Computed values

According to OFR2, cubic BaPbO3 (Pm-3m, no. 221) has a DOS within ~0.2 eV of EF of 0.299 states/eV per atom.
According to DFT-r2SCAN, PbHg2Zn2Se5 (R3m, no. 160) has a formation energy of -0.48 eV/atom.